Computed values

PBEsol gives NaPCO (R$\bar{3}$) (remark: without LO-TO splitting) a highest zone-center phonon of 1077 cm⁻¹.
rVV10 gives Cu$_{2}$SnBr$_{6}$ (R$\bar{3}$) (at p = 4 GPa) (remark: without LO-TO splitting) a highest zone-center phonon of 218 cm⁻¹.
PET-OMAD-S (machine-learned potential) gives In$_{2}$SnSe$_{4}$ (C2/m) (remark: without LO-TO splitting) a highest zone-center phonon of 186 cm⁻¹.
PBEsol gives Bi$_{3}$InO (Pm$\bar{3}$m) (remark: without LO-TO splitting) a highest zone-center phonon of 115 cm⁻¹.
PBEsol gives Ti$_{3}$GaC (Cmcm) (-0.8% strain applied along the [001] axis) (remark: without LO-TO splitting) a highest zone-center phonon of 650 cm⁻¹.
HISS gives Nb3Au (Pm-3n) (remark: without LO-TO splitting) a highest zone-center phonon of 276 cm⁻¹.
HSE06 gives Lu$_{2}$RuNi$_{3}$ (R$\bar{3}$m) (-1.2% (10$\bar{1}$0) biaxial strain) (remark: without LO-TO splitting) a highest zone-center phonon of 286 cm⁻¹.
HSE06+D3 gives PF$_{5}$ (P6$_{3}$/mmc) (remark: without LO-TO splitting) a highest zone-center phonon of 1007 cm⁻¹.